We ran r²SCAN on HfAuAl in F4̄3m (+0.5% biaxial strain parallel to (001)) and found that its volume per atom is 20.3 Å^3/atom.